| formula | system | theory | remark | est. post-escape outward K.E. of AlF3 (recoil energy 21.16 eV) [eV] |
|---|---|---|---|---|
| fluorinated α-Al2O3(1-102), with 8.2 terminal F and 8.2 bridging F per nm² | recoil ejection of AlF from the surface, kick along the outward normal to the group AlF as a whole with ligands that it shared with its neighbours, which has 5 Al-O and 2 F-Al bonds to the surface and whose Al lies 3.19 Å below the highest atom, 1.22 nm² cell at 0 K | r2SCAN molecular dynamics | not checked against measurements | 0.85 |